Simulation summary

Task: estimate the r2SCAN on HSE06 geometries result for the N-Al pair (NO–AlMg) in magnesium oxide (MgO) (No. 225) (charge +1, spin 1/2, about C2v symmetry, nucleus: Mg with 5 O at 2.10 to 2.11 Å and 1 N at 2.24 Å, 2.24 Å from the atom with the most spin).
Answer: ²⁵Mg NQCC 0.67 MHz and net spin within the atom's Voronoi cell -0.004 electrons